Calculated properties

Q: What does PET-OMat-S (machine-learned potential) give for HfNbN [P4/nmm]?
A: The elastic constant C44 is 95.53 GPa, the Poisson's ratio (Hill average) is 0.295, the longitudinal speed of sound in a polycrystal is 5.558 km/s, the transverse speed of sound in a polycrystal is 2.999 km/s and the elastic Debye temperature is 411.1 K.

Q: What does PBEsol give for TiIrCuIn intermetallic [#216]?
A: The elastic constant C44 is 68.95 GPa and the Poisson's ratio (Hill average) is 0.414.

Q: What does SevenNet-l3i5 (machine-learned potential) give for Y<sub>2</sub>Ag<sub>5</sub>Si<sub>2</sub> (yttrium silver silicide) [#123] (at the lattice parameters of Y<sub>2</sub>Pd<sub>5</sub>Si<sub>2</sub>)?
A: The elastic constant C44 is 44.11 GPa, the Poisson's ratio (Hill average) is 0.360, the longitudinal speed of sound in a polycrystal is 4.768 km/s, the transverse speed of sound in a polycrystal is 2.228 km/s and the elastic Debye temperature is 286.9 K.

Q: What does PET-MAD-S 1.6 (machine-learned potential) give for Cs<sub>2</sub>MgSnTe<sub>4</sub> (cesium magnesium tin telluride) [#121]?
A: The elastic constant C44 is 8.83 GPa, the Poisson's ratio (Hill average) is 0.260, the longitudinal speed of sound in a polycrystal is 2.515 km/s, the transverse speed of sound in a polycrystal is 1.432 km/s and the elastic Debye temperature is 138.7 K.

Q: What does SevenNet-0 (machine-learned potential) give for CsPO2 [P3121]?
A: The elastic constant C44 is 1.77 GPa, the Poisson's ratio (Hill average) is 0.373, the longitudinal speed of sound in a polycrystal is 1.968 km/s, the transverse speed of sound in a polycrystal is 0.884 km/s and the elastic Debye temperature is 96.67 K.

Task: estimate the EAM (force field) result for Ni<sub>7</sub>Al<sub>2</sub> intermetallic [#164].
Answer: elastic constant C44 29.91 GPa, Poisson's ratio (Hill average) 0.382, longitudinal speed of sound in a polycrystal 4.703 km/s, transverse speed of sound in a polycrystal 2.059 km/s and elastic Debye temperature 300.7 K

Task: estimate the PBEsol result for Co<sub>2</sub>WSi<sub>3</sub> (cobalt tungsten silicide) [#115].
Answer: elastic constant C44 97.10 GPa, Poisson's ratio (Hill average) 0.286, longitudinal speed of sound in a polycrystal 6.702 km/s, transverse speed of sound in a polycrystal 3.671 km/s and elastic Debye temperature 513.9 K

Q: What does CHGNet 0.3.0 (machine-learned potential) give for Cu2CoAlO4 [P-3m1]?
A: The elastic constant C44 is 16.99 GPa, the Poisson's ratio (Hill average) is 0.376, the longitudinal speed of sound in a polycrystal is 5.881 km/s, the transverse speed of sound in a polycrystal is 2.625 km/s and the elastic Debye temperature is 406.1 K.